Calculated properties

[GGA-PBEsol] bcc W, diffusion of W-site Au via W vacancies, path: the lowest for long-range travel (remark: this method missed its lab check): lowest principal value of the saddle's elastic dipole less the ground state's orientation average (positive if it expands the crystal) = -3.4 eV, middle principal value of the saddle's elastic dipole less the ground state's orientation average (positive if it expands the crystal) = 2.8 eV, highest principal value of the saddle's elastic dipole less the ground state's orientation average (positive if it expands the crystal) = 6.4 eV